Simulation summary

According to DFT-r2SCAN, Y3Fe2Ni7 in R-3m has a formation enthalpy of -0.30 eV per atom.
At the DFT-r2SCAN level, monoclinic Sr6PdAg2 in P2_1/c, #14 shows a formation enthalpy of -0.27 eV per atom.
At the DFT-r2SCAN level, orthorhombic VRh6Zn5 in Cmmm, #65 shows a formation enthalpy of -0.51 eV per atom.
According to DFT-r2SCAN, tetragonal Mn2Pt9As in P4/mmm, #123 has a formation enthalpy of -0.34 eV per atom.
At the DFT-r2SCAN level, trigonal Y3MgAl8 in P3m1, #156 shows a formation enthalpy of -0.42 eV per atom.
At the DFT-r2SCAN level, orthorhombic Sr2Au3Ga4Si2 in Cmmm, #65 shows a formation enthalpy of -0.51 eV per atom.
At the r2SCAN+rVV10 level, orthorhombic Na2CaSnAs2 in Pmc2_1, #26 shows a formation enthalpy of -0.71 eV per atom.
At the r2SCAN+rVV10 level, rhombohedral Rb3Tl3CaCl8 in R-3m, #166 shows a formation enthalpy of -1.94 eV per atom.
At the r2SCAN+rVV10 level, rhombohedral K4CaCe3S8 in R-3m, #166 shows a formation enthalpy of -2.09 eV per atom.
According to DFT-r2SCAN, orthorhombic SrCoGe2 in Cmcm, #63 has a formation enthalpy of -0.36 eV per atom.
According to r2SCAN+rVV10, C2H10N2O6P2Zn2 in P21/c has a formation enthalpy of -1.01 eV per atom.
At the r2SCAN+U+rVV10 level, monoclinic KNaFeBr4 in P2_1, #4 shows a formation enthalpy of -1.40 eV per atom.